Computed values

* the first transition state in the aqueous cleavage of the Si-O bond of Si(OSiH3)(OH)2-OSiH3 (a cluster model of SiO2) by H3PO4, 1 further explicit water, etchant at 1 mol/L, associative path; at this point: Si-O forms: ωB97M-V/SMD//B3LYP-D4 Si-O Wiberg bond order (bond to the leaving group) 0.64, intrinsic atomic orbital charge on the central Si 1.90 e, intrinsic atomic orbital charge on the leaving O -1.03 e, Si-O Wiberg bond order (forming bond) 0.26